{"formula": "monoclinic zirconia", "sg": "P21/c", "case": "V_O, charge +1, spin 1/2, on the O site with 3 Zr at a mean 2.09 Å, about C1 symmetry, nucleus: Zr with 6 O at 2.05 to 2.17 Å, 4.15 Å from the atom with the most spin", "xc": "HSE06", "remark": "hardly checked against measurements for such a metal; much of the isotropic part may be the PAW potential's error; the isotropic part is numerically unsure by about 3 MHz; the orbital term is left out, and may be large; the isotropic part lacks core polarization", "⁹¹Zr isotropic hyperfine coupling constant [MHz]": -53.1}
{"formula": "atomic I adsorbed on Al/Ir-terminated IrAl(110)", "xc": "optB88-vdW//rev-vdW-DF2", "remark": "the same calculation in rev-vdW-DF2 missed its lab check", "ΔE_ads (negative for stable adsorption) [eV]": -2.84, "formation energy referenced to gas-phase HI and H2 [eV]": -1.77}